Simulation summary

When the recoil ejection of SiBr from the surface of H-passivated Si(100)-2×1 (one H on every dimer atom) after H-to-Br exchange at an areal density of 0.8 nm⁻² (one run with SiBr recoiling as a unit at an initial 19.06 eV along the outward normal, bound to the surface by 3 Si–Si bonds, its Si starting 2.08 Å below the uppermost atom, 1.18 nm² supercell at 0 K) is calculated with r2SCAN molecular dynamics, the angle of its flight from the normal (as the Si comes clear) is 39 degrees, the kinetic energy of its lateral motion (as the Si comes clear) is 0.25 eV, the kinetic energy of the slab (as the Si comes clear) is 0.79 eV and the largest displacement in the slab (as the Si comes clear) is 0.89 Å.